crystal, space group, theory, remark, result
CrTi2Se6, C2/m, r2SCAN+rVV10, -, elastic constant (C44) 24.2 GPa; elastic constant (C55) 23.0 GPa; elastic constant (C66) 18.6 GPa; elastic constant (C15) 12.8 GPa; elastic constant (C25) 1.0 GPa; elastic constant (C35) 21.3 GPa
Sr2AuScO6, Fm-3m, DFT-r2SCAN, -, elastic constant (C11) 314 GPa; elastic constant (C12) 80.3 GPa; elastic constant (C44) 75.4 GPa
HfZr2Ni2Pd2As4, Pm, DFT-r2SCAN, -, elastic constant (C44) 67.3 GPa; elastic constant (C55) 56.9 GPa; elastic constant (C66) 73.1 GPa; elastic constant (C15) 0.2 GPa; elastic constant (C25) 0.2 GPa; elastic constant (C35) -9.1 GPa
YLaGe2, "Pmc2_1, no. 26", DFT-r2SCAN, -, elastic constant (C11) 126 GPa; elastic constant (C12) 34.8 GPa; elastic constant (C13) 57.7 GPa; elastic constant (C22) 142 GPa; elastic constant (C23) 46.0 GPa; elastic constant (C33) 135 GPa
Ga2MgCa, "Pnma, no. 62", DFT-r2SCAN, -, elastic constant (C44) 30.1 GPa; elastic constant (C55) 22.5 GPa; elastic constant (C66) 36.1 GPa
C6H12K2MnN8O16, "P-1, no. 2", r2SCAN+U+rVV10, -, elastic constant (C44) 13.7 GPa; elastic constant (C55) 11.4 GPa; elastic constant (C66) 8.8 GPa; elastic constant (C14) -0.4 GPa; elastic constant (C15) -3.9 GPa; elastic constant (C16) 0.8 GPa
Sn3Mg5, "Cmmm, no. 65", DFT-r2SCAN, -, elastic constant (C11) 75.7 GPa; elastic constant (C12) 27.8 GPa; elastic constant (C13) 38.7 GPa; elastic constant (C22) 53.4 GPa; elastic constant (C23) 18.0 GPa; elastic constant (C33) 83.7 GPa
C2H10CeCl3O3, "P-1, no. 2", r2SCAN+rVV10, -, elastic constant (C45) -1.9 GPa; elastic constant (C46) 0.0 GPa; elastic constant (C56) 2.2 GPa
Cu2FeAsO6, P1, r2SCAN+U, -, elastic constant (C44) 50.8 GPa; elastic constant (C55) 67.8 GPa; elastic constant (C66) 65.1 GPa; elastic constant (C14) 24.6 GPa; elastic constant (C15) 10.3 GPa; elastic constant (C16) -4.7 GPa
Pt3Pd4V2, "C2/m, no. 12", DFT-r2SCAN, -, elastic constant (C46) 7.1 GPa
Sn4AsTe2Se, "P2/m, no. 10", r2SCAN+rVV10, -, elastic constant (C11) 88.2 GPa; elastic constant (C12) 34.2 GPa; elastic constant (C13) 42.2 GPa; elastic constant (C22) 88.6 GPa; elastic constant (C23) 45.1 GPa; elastic constant (C33) 77.7 GPa
Gd2Te3, Pnma, r2SCAN+rVV10, -, elastic constant (C44) 36.2 GPa; elastic constant (C55) 28.6 GPa; elastic constant (C66) 32.7 GPa
La2Mn2Si2N, C2/m, DFT-r2SCAN, -, elastic constant (C46) 5.4 GPa
AlYBaS4, "P2_1/m, no. 11", r2SCAN+rVV10, elastically unstable, elastic constant (C11) 97.7 GPa; elastic constant (C12) 18.9 GPa; elastic constant (C13) 29.8 GPa; elastic constant (C22) 77.7 GPa; elastic constant (C23) 17.5 GPa; elastic constant (C33) 110 GPa
PdNa2O3, "C2/m, no. 12", DFT-r2SCAN, -, elastic constant (C44) 57.3 GPa; elastic constant (C55) 58.9 GPa; elastic constant (C66) 75.7 GPa; elastic constant (C15) -17.1 GPa; elastic constant (C25) 20.3 GPa; elastic constant (C35) 2.0 GPa
SrLaGa, Cmcm, DFT-r2SCAN, -, elastic constant (C44) 13.7 GPa; elastic constant (C55) 21.4 GPa; elastic constant (C66) 17.4 GPa
CoBa2TeO6, "Fm-3m, no. 225", r2SCAN+U, -, elastic constant (C11) 189 GPa; elastic constant (C12) 104 GPa; elastic constant (C44) 90.5 GPa
alpha-MoNiO4, -, r2SCAN+U, -, elastic constant (C44) 41.1 GPa; elastic constant (C55) 50.1 GPa; elastic constant (C66) 70.2 GPa; elastic constant (C15) -7.8 GPa; elastic constant (C25) -1.6 GPa; elastic constant (C35) -26.2 GPa
AlNiZr2, "P-1, no. 2", DFT-r2SCAN, -, elastic constant (C45) 2.7 GPa; elastic constant (C46) -2.2 GPa; elastic constant (C56) 0.6 GPa
SnAu2Ba2, "Immm, no. 71", DFT-r2SCAN, -, elastic constant (C11) 74.7 GPa; elastic constant (C12) 34.8 GPa; elastic constant (C13) 34.5 GPa; elastic constant (C22) 58.1 GPa; elastic constant (C23) 30.7 GPa; elastic constant (C33) 75.2 GPa
Al3Mg3Sc2, "Pm, no. 6", DFT-r2SCAN, -, elastic constant (C44) 47.7 GPa; elastic constant (C55) 29.6 GPa; elastic constant (C66) 20.8 GPa; elastic constant (C15) 4.7 GPa; elastic constant (C25) 4.0 GPa; elastic constant (C35) -12.9 GPa
Ag2GeTe2S, "Cmc2_1, no. 36", r2SCAN+rVV10, -, elastic constant (C11) 59.7 GPa; elastic constant (C12) 44.0 GPa; elastic constant (C13) 38.0 GPa; elastic constant (C22) 71.4 GPa; elastic constant (C23) 34.0 GPa; elastic constant (C33) 76.3 GPa
Ga2AuCu4, "Immm, no. 71", DFT-r2SCAN, -, elastic constant (C11) 132 GPa; elastic constant (C12) 112 GPa; elastic constant (C13) 116 GPa; elastic constant (C22) 226 GPa; elastic constant (C23) 91.7 GPa; elastic constant (C33) 214 GPa
AgF, "P6_3/mmc, no. 194", DFT-r2SCAN, -, elastic constant (C11) 73.5 GPa; elastic constant (C12) 58.7 GPa; elastic constant (C13) 82.9 GPa; elastic constant (C33) 157 GPa; elastic constant (C44) 15.6 GPa
TaScP, "Pnma, no. 62", DFT-r2SCAN, -, elastic constant (C44) 123 GPa; elastic constant (C55) 83.8 GPa; elastic constant (C66) 126 GPa
HgCs2Cl4, "Pnma, no. 62", r2SCAN+rVV10, -, elastic constant (C44) 1.9 GPa; elastic constant (C55) 5.2 GPa; elastic constant (C66) 0.0 GPa
Ag2Ca2Ba, "P2_1/m, no. 11", DFT-r2SCAN, -, elastic constant (C46) 0.3 GPa
MnCr4, "C2/m, no. 12", DFT-r2SCAN, -, elastic constant (C11) 204 GPa; elastic constant (C12) 48.4 GPa; elastic constant (C13) 15.2 GPa; elastic constant (C22) 184 GPa; elastic constant (C23) 44.7 GPa; elastic constant (C33) 205 GPa
TiV, Pm, DFT-r2SCAN, -, elastic constant (C44) 43.6 GPa; elastic constant (C55) 46.2 GPa; elastic constant (C66) 41.3 GPa; elastic constant (C15) -12.0 GPa; elastic constant (C25) 2.5 GPa; elastic constant (C35) -1.9 GPa
SnSc, "Cmcm, no. 63", DFT-r2SCAN, -, elastic constant (C44) 9.5 GPa; elastic constant (C55) 77.5 GPa; elastic constant (C66) 30.6 GPa
Ag2PdLa, "Cmcm, no. 63", DFT-r2SCAN, -, elastic constant (C44) 26.5 GPa; elastic constant (C55) 35.1 GPa; elastic constant (C66) 17.0 GPa
Mo2W3Nb2, "C2/m, no. 12", DFT-r2SCAN, -, elastic constant (C46) -2.4 GPa